Ir3Pd5 in C2/c / vdW-DF2 / density of states within about 0.4 eV of the Fermi level 1.716 states/eV per atom / energy relative to the P4/mmm structure 4.33 meV/atom
MnFe8Ni3 in Pmmm, at 7.5 GPa / HSE06 / density of states within about 0.4 eV of the Fermi level 0.262 states/eV per atom / spin polarisation near the Fermi level -9.96 % / largest spin moment on one atom 3.861 μB